Relaxed structures from a DFT study of gaseous Pt(CO)3(PMe3); name: tricarbonyl(trimethylphosphine)platinum

They can include metastable forms and fragments. An ion may have rearranged or come apart. Learned potentials proposed many of the starting structures.

The neutral form of Pt(CO)3(PMe3) (6 C, 9 H, 3 O, 1 P and 1 Pt atoms, singlet), relaxed in ωB97X-D3(BJ):
20
pbc="F F F"
Pt -0.115 1.054 -1.528
C -1.42 2.446 -1.104
O -2.189 3.238 -0.807
C 1.685 1.758 -1.82
O 2.752 2.145 -1.947
C -0.713 -0.144 -2.951
O -1.064 -0.884 -3.748
C 1.683 -0.398 1.135
P 0.031 -0.266 0.384
C -0.998 0.261 1.789
C -0.448 -2.01 0.182
H 2.037 0.608 1.404
H 1.671 -1.035 2.033
H 2.381 -0.819 0.396
H -2.052 0.274 1.478
H -0.879 -0.409 2.655
H -0.714 1.284 2.077
H -1.488 -2.059 -0.17
H 0.193 -2.473 -0.583
H -0.353 -2.57 1.125

The cation of Pt(CO)3(PMe3) (6 C, 9 H, 3 O, 1 P and 1 Pt atoms, charge +1, doublet), relaxed in ωB97X-D3(BJ):
20
pbc="F F F"
Pt 0.55 1.137 -1.252
C 1.093 2.474 0.093
O 1.507 3.125 0.922
C 1.907 1.699 -2.648
O 2.615 2.075 -3.44
C -0.731 0.341 -2.522
O -1.387 -0.278 -3.207
C 0.763 -0.239 1.936
P -0.19 -0.336 0.406
C -1.908 -0.053 0.874
C -0.091 -2.058 -0.126
H 0.66 0.757 2.389
H 0.391 -0.991 2.649
H 1.825 -0.432 1.728
H -2.56 -0.177 -0.002
H -2.212 -0.768 1.654
H -2.025 0.972 1.255
H -0.714 -2.218 -1.017
H 0.951 -2.311 -0.371
H -0.446 -2.718 0.68

The anion of Pt(CO)3(PMe3) (6 C, 9 H, 3 O, 1 P and 1 Pt atoms, charge -1, doublet), relaxed in ωB97X-D3(BJ):
20
pbc="F F F"
Pt 1.783 0.178 -1.694
C 2.248 1.972 -1.244
O 2.509 3.066 -0.948
C 2.646 -1.278 -0.815
O 3.145 -2.164 -0.25
C 0.422 -0.153 -2.987
O -0.438 -0.354 -3.745
C -1.724 1.183 0.278
P -1.613 -0.16 1.53
C 0.111 0.109 2.109
C -1.338 -1.594 0.412
H -1.748 2.159 0.787
H -0.864 1.154 -0.412
H -2.656 1.075 -0.298
H 0.415 -0.725 2.761
H 0.809 0.179 1.258
H 0.161 1.038 2.698
H -1.099 -2.487 1.011
H -2.258 -1.8 -0.157
H -0.512 -1.397 -0.291
